Computed values

At the r2SCAN on HSE06 geometries level, scandium substituting for gallium next to calcium substituting for gallium (Sc_Ga–Ca_Ga) in GaN (charge 0, spin 1/2, about C1 symmetry, nucleus: Sc with 4 N at 2.01 to 2.08 Å, part of the defect, 4.9 Å from the atom with the most spin) (remark: transition-metal guests' couplings missed their lab check) shows an isotropic ⁴⁵Sc hyperfine coupling a of -0.15 MHz and an axial ⁴⁵Sc hyperfine coupling b (A∥ = a + 2b) of 0.12 MHz.
According to r2SCAN on HSE06 geometries, interstitial nitrogen next to scandium substituting for aluminum (N_i–Sc_Al) in AlN (charge +1, spin 1, about Cs symmetry, nucleus: Sc with 6 N at 2.02 to 2.55 Å, part of the defect, 2.14 Å from the atom with the most spin) (remark: transition-metal guests' couplings missed their lab check) has an isotropic ⁴⁵Sc hyperfine coupling a of 0.51 MHz and an axial ⁴⁵Sc hyperfine coupling b (A∥ = a + 2b) of 2.70 MHz.
According to DFT-HSE06, scandium substituting for lanthanum (Sc_La) in hexagonal La2O3 (charge -1, spin 1/2, about Cs symmetry, nucleus: Sc with 4 O at 2.00 to 2.02 Å, part of the defect, 3.52 Å from the atom with the most spin) (remark: transition-metal guests' couplings missed their lab check; the cell is far too small for this state) has an isotropic ⁴⁵Sc hyperfine coupling a of 11.7 MHz and an axial ⁴⁵Sc hyperfine coupling b (A∥ = a + 2b) of -0.51 MHz.